C (space group Fd-3m), B on C's site next to Sn on C's site, charge 0, spin 1/2, about C3v symmetry, nucleus: C with 4 C at 1.52 to 1.54 Å, 3.62 Å from the atom with the most spin, mean of 3 alike; HSE06; ¹³C hyperfine A-tensor eigenvalue closest to zero 12.2 MHz; A(¹³C) principal value (second largest in magnitude) 12.4 MHz; largest-magnitude principal component of the carbon-13 HFC tensor 18.9 MHz; part of the ¹³C hyperfine constant a<sub>iso</sub> due to core-electron spin polarization -1.82 MHz